At the harmonic transition-state theory on r2SCAN+rVV10//rev-vdW-DF2 level, the reaction Mo(CH2CHCH2)Cp(CO)2* + O* → Mo(CH2CHCH2)Cp(CO)* + CO2* on Mo(110) (remark: the same calculation in rev-vdW-DF2 missed its lab check on barriers) shows a log10 of the forward rate constant in s⁻¹ (200 °C, per site at unit coverages) of -7.4, a log10 of the forward rate constant in s⁻¹ (300 °C, per site at unit coverages) of -3.7, a log10 of the forward rate constant in s⁻¹ (400 °C, per site at unit coverages) of -1.2 and a log10 of the backward rate constant in s⁻¹ (300 °C, per site at unit coverages) of 9.4.